Simulation summary

## P at the Rh(111)/α-Al2O3(0001) coincidence interface with Al-terminated α-Al2O3, areal solute density 1/0.75 nm⁻², commensurate 3:1 surface cells, θ = 30°, ε(Al2O3) = -2.2%, -2.2%
r2SCAN meta-GGA results
remark: not checked against measurements; an idealized interface, with no sites tried inside the Al2O3; the cell's two interfaces act on each other across the thin layer; the host has moments that may be an artifact
segregation energy from a substitutional site in bulk Rh (negative if bound) (most stable site): -0.85 eV

## Cu2Cd Laves phase (space group P6_3/mmc)
r2SCAN with spin–orbit coupling results
remark: not checked against measurements
electron-phonon coupling constant λ: 0.290
transport electron-phonon coupling constant λ_tr (along a): 0.289
transport electron-phonon coupling constant λ_tr (along c): 0.296
logarithmic average phonon energy ω_log: 12.0 meV

## gas-phase dissociative electron attachment e⁻ + AuMe(PH3) → AuMe⁻ + PH3
CCSD(T)//ωB97X-D3(BJ) results
remark: not checked against measurements
thermochemical threshold energy at 0 K: 0.81 eV

## β-Si3N4(0001) with 6.0 × 10¹⁴ cm⁻² OH and 6.0 × 10¹⁴ cm⁻² NH, butanethiol adsorbed, lateral cell area: 1.50 nm²
rev-vdW-DF2//r2SCAN+rVV10 results
remark: not checked against measurements; the slab has a lower form
molecular adsorption energy (negative if bound): -0.54 eV

## free-standing (010) slab of polar orthorhombic (Pca21) Hf0.5Zr0.5O2 with 6 cation layers, polarization along c, alternating Hf/Zr cation planes, 1×2 cell, bare surfaces
one-shot HSE06 on r2SCAN+rVV10 orbitals and geometries results
remark: not checked against measurements
energy of the crystal that it was cut from relative to the bulk monoclinic (P21/c) phase: 66.1 meV per cation

## (Zn, Sn)-codoped w-GaN with Zn on 8.33% and Sn on 8.33% of cation sites, relaxed lattice parameters and positions (zero stress), one Ga40Zn4Sn4N48 SQS, no configurational averaging
r2SCAN+rVV10 results
remark: not checked against measurements
lattice constant a: 3.211 Å
lattice constant c: 5.219 Å

## fluorinated wurtzite ZnO(10-10), with 11.9 F per nm², reaction Zn* + 2 F* + 2 C2H6(g) → Zn vacancy + Zn(C2H5)2(g) + 2 HF(g) at a top Zn atom (originally bonded to 4 F and 1 O), 1.34 nm² cell
rev-vdW-DF2//r2SCAN+rVV10 results
remark: r2SCAN+rVV10 missed its lab check on which materials etch; the surface is metastable, as it has a lower form
overall reaction energy per atom removed: 4.11 eV

## pair of neutral N and K atoms in vacuum, lowest electronic state found, unrestricted calculation
scalar-relativistic ωB97M-V results
remark: unlike r2SCAN's
net number of unpaired spins (0.15 Å apart): 0.00
net number of unpaired spins (0.2 Å apart): 0.00
net number of unpaired spins (0.25 Å apart): 0.00
net number of unpaired spins (0.3 Å apart): 0.00